formula	symmetry	case	method	remark	result
(110) CsCl-type TlLa surface	-	11.1 Å film	r2SCAN+SOC	doubtful: it includes the strain energy of another functional's geometry	surface formation energy 0.79 J m-2
W2Ta6Nb	Immm, no. 71	-	SCAN+rVV10	-	N(E) within ~0.4 eV of E_F 1.055 states/eV per atom